First-principles data

Within HSE06, the Ir_i defect in 4H-SiC (4H polytype, charge 0, spin 1/2, about C1 symmetry, nucleus: Si with 4 C at 1.80 to 1.89 Å, 5.38 Å from the atom with the most spin) (remark: the isotropic part lacks core polarization) is found to have an isotropic ²⁹Si hyperfine coupling a of -13.9 MHz and an axial ²⁹Si hyperfine coupling b (A∥ = a + 2b) of -1.37 MHz.